Crystal	Space group	System	Functional	Result
trigonal YOF	-	Sn(Y)	r²SCAN	Sn–O nearest-neighbour bond length for charge +1 2.00 Å; Sn off-site displacement, q = +1 0.15 Å
alpha-TeO2	P41212	Sn on Te's site	HSE06	Sn–O nearest-neighbour bond length for charge 0 1.94 Å; Sn off-site displacement, q = 0 0.37 Å; Sn–O nearest-neighbour bond length for charge -2 2.13 Å; Sn off-site displacement, q = -2 0.24 Å